Task: estimate the DFT (PBEsol) result for a substitutional B impurity in a sheet of C (+2% in-plane biaxial strain, 12.5% B doping).
Answer: computed HOMO-LUMO energy gap ΔE_HL 0.000 eV

Task: estimate the DFT (PBEsol) result for TiVGe2Si2 in C2.
Answer: shortest interatomic distance d_min 2.515 angstrom